Calculated properties

| crystal | symmetry | system | functional | average DOS within approximately ±0.4 eV of the Fermi level [states/eV per atom] |
|---|---|---|---|---|
| Zr2W2C3 | R-3m | Hf substituting for W, 1 in 8 | r²SCAN | 0.311 |